- VWTaC3 (P3m1), (11-20)-oriented surface, film thickness 9.2 Å: DFT-PBEsol electron work function 4.45 eV
- Sr5Ca2 (C2/c), (001) surface, 15.9 Å film: DFT-PBEsol electron work function 2.58 eV